Calculated properties

HgZn$_{7}$SeTe$_{7}$ (space group Pm), neutral Se on the Te site (site 7 of 7), 32-atom cell by DFT-HSE06 → theoretical widest gap in the density of states around E$_{F}$ 1.283 eV, theoretical occupied-unoccupied gap 1.283 eV
CdZn$_{4}$SeTe$_{4}$ (space group Cm) by DFT-HSE06 → theoretical widest gap in the density of states around E$_{F}$ 1.250 eV, theoretical occupied-unoccupied gap 1.250 eV
wolframite-type InVO$_{4}$ (space group P2/c), P substituting for In, 1 in 4 by sX-LDA (remark: doubtful) → theoretical widest gap in the density of states around E$_{F}$ 2.564 eV
InSbCl$_{6}$ (space group P312) by mBEEF → theoretical widest gap in the density of states around E$_{F}$ 3.232 eV, theoretical occupied-unoccupied gap 3.232 eV
pyrite-type GeN$_{2}$ (space group Pa$\bar{3}$), Ga substituting for N, 1 in 16 by DFT-PBEsol → theoretical widest gap in the density of states around E$_{F}$ 0.314 eV, theoretical occupied-unoccupied gap 0.000 eV
Mg$_{3}$Ni$_{5}$O$_{8}$ (space group R$\bar{3}$m), Pd substituting for Ni (site 1 of 3), 1 in 10 by r2SCAN+rVV10 (remark: not the ground state) → theoretical widest gap in the density of states around E$_{F}$ 1.154 eV, theoretical occupied-unoccupied gap 1.154 eV
RbTbS$_{2}$ (space group R$\bar{3}$m) by r2SCANh (remark: doubtful: the k-points may have missed a band edge, or a crossing of bands) → theoretical widest gap in the density of states around E$_{F}$ 3.662 eV, theoretical occupied-unoccupied gap 3.662 eV
Al$_{2}$TeSe$_{4}$ (space group I4/m), neutral Al vacancy, 28-atom cell by DD-r2SCANH (remark: doubtful) → theoretical widest gap in the density of states around E$_{F}$ 0.825 eV, total spin moment per cell 2.998 μB, max. atomic spin moment m$_{s}$ 0.270 μB
Mg$_{2}$Cd$_{3}$HgTe$_{6}$ (space group P3m1), In substituting for Hg, 1 in 4 by DFT-PBEsol (remark: doubtful: the moment doesn't fit the electron count, so bands are partly filled on this k-mesh) → theoretical widest gap in the density of states around E$_{F}$ 0.476 eV, theoretical occupied-unoccupied gap 0.000 eV
Cd$_{5}$STe$_{4}$ (space group I$\bar{4}$m2) by DFT-PBEsol → theoretical widest gap in the density of states around E$_{F}$ 0.554 eV, theoretical occupied-unoccupied gap 0.554 eV
Ag2CO3 (space group P21/m), Ga substituting for Ag, 1 in 12 by DFT-PBEsol → theoretical widest gap in the density of states around E$_{F}$ 0.862 eV, theoretical occupied-unoccupied gap 0.862 eV; vs experiment: undoped Ag2CO3 (monoclinic, P21/m): band gap 2.5 eV
LiPVO4F (space group P-1) by HISS (remark: doubtful) → theoretical widest gap in the density of states around E$_{F}$ 4.604 eV